First-principles data

* IrPt8 in #139, (001) surface plane, slab thickness = 7.8 Å: HSE06 hybrid DFT work function Φ 5.79 eV
* W3Ag2 in #12, (110) surface plane, slab thickness = 8.4 Å: rMS-RPBEl work function Φ 4.80 eV
* LaAuInGa2 in #44, (100) surface plane, slab thickness = 4.3 Å: DFT (PBEsol) work function Φ 4.20 eV
* Mg4IrPtIn2 in #187, (11-20) surface plane, slab thickness = 6.9 Å: HSE06 hybrid DFT work function Φ 4.14 eV
* PdCuSn in #139, (001) surface plane, slab thickness = 13.5 Å: DFT (PBEsol) work function Φ 4.61 eV
* Ba4Mg5Y, (110)-cut slab, approximately 12 Å thick, indexed in the ordered unit cell, with Ca on the outermost Ba sites: DFT (PBEsol) work function Φ 3.03 eV
* C14 TiZn2 in P63/mmc, (10-10) surface, 8.6 Å film: DFT (PBEsol) work function Φ 4.09 eV
* Ag4CuZn5 in #123, (110) surface plane, slab thickness = 8.4 Å: r2SCAN meta-GGA work function Φ 4.47 eV
* AgIn in P21/m, (100) surface, 9.7 Å film: r2SCAN meta-GGA work function Φ 4.18 eV
* NbSn2S6, neutral S vacancy defect (next to 1 Nb and 2 Sn) in a sheet, 27 atoms/cell: r2SCAN meta-GGA (remark: doubtful) work function Φ 5.62 eV
* FeRh5Ga4 in P4/mmm, (110) surface, 6.3 Å film: AM05 work function Φ 4.64 eV
* WRu5Al4 in P4/mmm, (101) surface, 11.7 Å film: r2SCAN meta-GGA work function Φ 3.99 eV
* CeCu2Si2, (100)-cut slab, slab thickness of about 8 Å: HSE06 hybrid DFT work function Φ 3.91 eV
* HfRhPtIn, (100)-cut slab, around 8 angstroms thick, outermost indium swapped out for gallium: HSE06 hybrid DFT work function Φ 4.34 eV
* 1T-CrTe2 in P-3m1, sheet, 3 layers: r2SCAN+rVV10 work function Φ 5.52 eV
* SrMgLaIn in #216, (110) surface plane, slab thickness = 8.4 Å: r2SCAN+rVV10 work function Φ 3.37 eV
* CrV2MoN4 in P3m1, (11-20) surface, 6.8 Å film: r2SCAN meta-GGA work function Φ 4.00 eV
* AgP2F12 in #2, two-dimensional (2D) nanosheet, 2L: vdW-DF3-opt2 work function Φ 9.69 eV
* FeCuAl in #129, (100) surface plane, slab thickness = 4.4 Å: SCAN+rVV10 work function Φ 4.19 eV
* CoPtSe4 in #10, two-dimensional (2D) nanosheet, 2L: r2SCAN meta-GGA work function Φ 5.70 eV
* Ti2NbIn in P4/mmm, (110) surface, 7.1 Å film: HSE06 hybrid DFT work function Φ 4.45 eV
* SrNi4P2 in P42/mnm, (001) surface, 7.0 Å film: DFT (PBEsol) work function Φ 3.68 eV
* TiMoSi in #62, (001) surface plane, slab thickness = 12.0 Å: DFT (PBEsol) work function Φ 4.53 eV
* ScSnTe in #129, (001) surface plane, slab thickness = 8.8 Å: DFT-LDA work function Φ 5.02 eV
* SrCuGaN in P4/nmm, (100) surface, 11.2 Å film: HSE06 hybrid DFT (remark: doubtful) work function Φ 2.62 eV
* NbW2Ge2Si4 in #107, (110) surface plane, slab thickness = 9.2 Å: BLYP work function Φ 3.73 eV
* La2AlSi in #38, (010) surface plane, slab thickness = 9.0 Å: r2SCAN meta-GGA work function Φ 3.04 eV
* Sc5SiTe4 in #87, (100) surface plane, slab thickness = 13.6 Å: r2SCAN+D3(BJ)-ATM work function Φ 3.21 eV
* Y5RhPd4 in #123, (101) surface plane, slab thickness = 10.1 Å: r2SCAN+rVV10 work function Φ 3.61 eV
* TiCo2Al3 in #123, (110) surface plane, slab thickness = 4.0 Å: PBEsol+SOC (remark: doubtful) work function Φ 4.49 eV
* Rh2Ni3, (0001) film, about 10 Å thick ({111} on the underlying cubic axes), with Pt for the outermost Ni: DFT (PBEsol) work function Φ 5.69 eV
* V11Mo in #71, (001) surface plane, slab thickness = 19.0 Å: vdW-DF3-opt2 work function Φ 4.96 eV